Computed values

formula	symmetry	system	theory	remark	result	lab value
magnesium telluride	R3m, #160	In at the Mg position (site 1 of 3), 1 in 21	AM05	doubtful: the moment doesn't fit the electron count, so bands are partly filled on this k-mesh	net spin magnetisation per cell 0.749 μB; highest spin moment of any atom 0.171 μB	-
Ag4Y4TeSe7	P3m1, #156	-	HSE	-	V/N 24.8 Å^3/atom	-
Na2Li2ZrO4	C2/m	neutral Li interstitial, 27-atom cell	WC	-	net spin magnetisation per cell 0.927 μB; highest spin moment of any atom 0.040 μB	-
Ga3AlIn2P4As2	C2, #5	-	GGA-PBEsol	-	directionally averaged hole effective mass (harmonic mean) 0.165 m_0; VRH shear modulus G 39.90 GPa; polycrystalline Young's modulus (Hill) 101.4 GPa; highest Gamma-point phonon wavenumber of the calculated cell 405.4 cm⁻¹; alloy formation enthalpy from the Imm2 parent compounds InAl2P2As and InGa2P2As -1.111 meV per atom; ν_H 0.270	-
TaRh2	I41/amd	(001) surface, 17.9 Å film	EV93	-	workfunction 4.15 eV	-
ordered GeS0.25Se0.75	Pm, #6	I at the S position (site 1 of 2), 1 in 4	rev-vdW-DF2	doubtful: it includes the strain energy of another functional's geometry	ΔE_sub 0.89 eV	-
(11-20)-oriented CoAuS2 surface	P6_3/mmc, #194	6.6 Å film	r²SCAN+rVV10	-	E_vac − E_VBM 5.62 eV	-
SrLaSi4	I-4m2	(100) surface, 8.7 Å film	MS-PBEl	-	N(E) within ~0.2 eV of E_F 0.436 states/eV per atom	-
Cu4Pd8La	C2/m, #12	neutral Pd interstitial, 26-atom cell, from the pure elements	OFR2	doubtful: it includes the strain energy of another functional's geometry	E_f 1.80 eV	-
NiAs-type scandium monotelluride	-	-	DFT-LDA	-	N(E) within ~0.4 eV of E_F 0.764 states/eV per atom	-
(0001)-oriented CmCl3 surface	P6_3/m, #176	6.2 Å film	HSE	doubtful: it includes the strain energy of another functional's geometry	specific surface energy 0.36 J/m²	-
(100)-oriented PbTe2 surface	I4/mcm, #140	13.8 Å film	MS1	-	calculated minimum direct band gap 0.262 eV	-
zinc-blende BeS	F-43m	-	r²SCAN+rVV10	-	calculated maximum gap around the Fermi energy 3.535 eV; calculated energy of the lowest unoccupied state relative to the highest occupied state 3.535 eV	band gap 5.5 eV
BaIr4In6	I-42m	(001) surface, 9.9 Å film	r²SCAN	-	specific surface energy 1.23 J/m²	-
ThCr2Si2-type Ru2BaAs2	-	-	GGA-PBEsol	-	formation energy per atom -0.70 eV atom⁻¹	-
Al2Cu2PdIrTi2	P-4m2, #115	Au at the Pd position, 1 in 4	GGA-PBEsol	-	ΔE_sub 0.53 eV	-